{"compound": "MgPbSn2S3Se", "space_group": "Pm", "method": "GGA-PBEsol", "mean Mg-site bond distance (CN = 3) [Å]": 2.610}